DFT results

HISS gives Ge<sub>3</sub>Si<sub>2</sub>C (space group P3m1, No. 156) (biaxial ε<sub>∥</sub> = -0.5%, (10-10) plane) an atomic volume of 17.7 A^3/atom.
DFT-PBEsol predicts that Ba<sub>2</sub>Bi<sub>2</sub>O<sub>2</sub>S<sub>3</sub> (space group C2/m, No. 12) has a lowest Γ-point phonon frequency excluding acoustic modes (imaginary reported as negative) of 49.27 1/cm, an average ε<sub>∞</sub> of 7.907 and a direction-averaged n(0) of 2.812.
DFT (r2SCAN) gives Zr<sub>3</sub>NbAl<sub>2</sub>C<sub>2</sub> (space group P3m1, No. 156) an a-axis length of 3.258 Å, a cell parameter along the c axis of 14.43 Å, a crystal density of 5.566 g/cm3 and a mean nearest-neighbour distance of 2.439 Å.
DFT (r2SCAN) predicts that YRuGa (space group P-6m2, No. 187) has an E<sub>f</sub> of -0.52 eV per atom.